Calculated properties

We ran r2SCAN on Yb6IrO12 in R-3, #148 and found that its effective density of states at the valence band edge at 300 K is 1.1e+20 cm^-3, its VB1–VB2 splitting in the spin channel of the VBM is 0.03 eV and its ΔE to VB top of opposite spin is 0.37 eV.